Simulation summary

Q: What does r2SCAN give for a (20-21) slab of hexagonal Co3 Ni2 Y1 in #191?
A: The work function is 3.92 eV.

Task: estimate the r2SCAN result for a (110) slab of tetragonal Mo3 Si4 in #139.
Answer: work function 4.33 eV

Q: What does r2SCAN give for a (310) slab of tetragonal V4 Zn5 in #139?
A: The work function is 3.66 eV.

Task: estimate the r2SCAN result for a (011) slab of orthorhombic Co2 H6 Sr1 in #51.
Answer: work function 3.97 eV